crystal; space group; system; functional; remark; result
VWSe4; -; two-dimensional (2D) nanosheet, fixed NbWSe4 cell; r²SCAN+rVV10; -; DOS within ~0.2 eV of E_F 0.512 states/eV per atom
Sc2In; P63/mmc; -; SCAN; -; DOS within ~0.2 eV of E_F 1.358 states/eV per atom
TaSe2; -; two-dimensional (2D) nanosheet; r²SCAN+rVV10; -; DOS within ~0.2 eV of E_F 0.592 states/eV per atom
MnSi2; Fm-3m; -; DFT-r2SCAN; -; "DOS within ~0.2 eV of E_F 0.458 states/eV per atom; ⟨v_F⟩ 5.962 10⁵ m/s; near-E_F spin polarization -37.19 %; max. atomic spin moment m_s 2.101 μB; energy per atom referenced to the I4/mcm structure 26.28 meV/atom"
Sn6O; P-31m; at 8 GPa; DFT-PBEsol; -; DOS within ~0.2 eV of E_F 0.543 states/eV per atom
Mo4FeNiB4; C2/m; -; DFT-PBEsol; -; DOS within ~0.2 eV of E_F 0.453 states/eV per atom
GeSiCSn; P3m1; -; DFT-PBE; -; DOS within ~0.2 eV of E_F 0.061 states/eV per atom
NbTiN2; P4/mmm; fixed HfTiN2 cell; DFT (LDA); -; "DOS within ~0.2 eV of E_F 0.476 states/eV per atom; ⟨v_F⟩ 7.688 10⁵ m/s"
TiNbRu4; F-43m; fixed TiNbCo4 cell; vdW-DF-cx; -; DOS within ~0.2 eV of E_F 0.803 states/eV per atom
L11 PtCu; R-3m; at 12 GPa; rVV10; -; "DOS within ~0.2 eV of E_F 0.428 states/eV per atom; ⟨v_F⟩ 7.375 10⁵ m/s"
HfCoNiSi2; I-4m2; +2.4% (110) biaxial strain; RPBE; -; "DOS within ~0.2 eV of E_F 0.615 states/eV per atom; near-E_F spin polarization 6.62 %; max. atomic spin moment m_s 0.435 μB"
CaScSi; P4/nmm; -; DFT-PBE; -; DOS within ~0.2 eV of E_F 1.157 states/eV per atom
MgCu2HfO4; P-6m2; -; WC; doubtful; DOS within ~0.2 eV of E_F 0.479 states/eV per atom
PtNi3Ge4; Pm; -; r²SCAN+rVV10; -; DOS within ~0.2 eV of E_F 0.306 states/eV per atom
hcp Hf; P63/mmc; -; DFT (LDA); -; DOS within ~0.2 eV of E_F 0.843 states/eV per atom
LaIrGe; I41md; uniaxial strain ε = +0.8% along [001]; DFT-r2SCAN; -; "DOS within ~0.2 eV of E_F 0.445 states/eV per atom; ΔE vs. the undeformed cell 0.779 meV/atom; axial stress under uniaxial loading (tensile positive) 0.903 GPa"